Mn substituting for Ga in β-gallia (octahedrally coordinated Ga site, +1 charge state, spin with 3 unpaired electrons, without carrier scattering, 1e20 cm⁻³ defects) was studied in PBEsol (partly with r2SCAN force constants) + T-matrix and Boltzmann transport (remark: the same calculation in r2SCAN missed its lab check on dopants that give free carriers; the defect's scattering is probably a little low; leaves out scattering by the defect's spin or reorientation), where its average phonon-defect relaxation rate 1/τ at 1.5 THz, force-constant change only equals 0.46 ns⁻¹, its average phonon-defect relaxation rate 1/τ at 2 THz, force-constant change only equals 2.1 ns⁻¹, its average phonon-defect relaxation rate 1/τ at 3 THz, force-constant change only equals 8.2 ns⁻¹, its average phonon-defect relaxation rate 1/τ at 4 THz, force-constant change only equals 26 ns⁻¹ and its average phonon-defect relaxation rate 1/τ at 6 THz, force-constant change only equals 36 ns⁻¹. An interstitial Mn atom in sapphire (aluminium oxide) (1 × 10^20 defects per cm^3, each with charge +3 and 2 unpaired electrons, no phonon scattering by free carriers) was studied in r2SCAN + T-matrix and Boltzmann transport (remark: this method missed its lab check on dopants that give free carriers; the defect's scattering is probably a little low; leaves out scattering by the defect's spin or reorientation), where its average phonon-defect relaxation rate 1/τ at 2 THz, force-constant change only equals 2.1 ns⁻¹, its average phonon-defect relaxation rate 1/τ at 3 THz, force-constant change only equals 11 ns⁻¹, its average phonon-defect relaxation rate 1/τ at 4 THz, force-constant change only equals 36 ns⁻¹, its average phonon-defect relaxation rate 1/τ at 6 THz, force-constant change only equals 210 ns⁻¹, its average phonon-defect relaxation rate 1/τ at 8 THz, force-constant change only equals 230 ns⁻¹ and its average phonon-defect relaxation rate 1/τ at 12 THz, force-constant change only equals 240 ns⁻¹.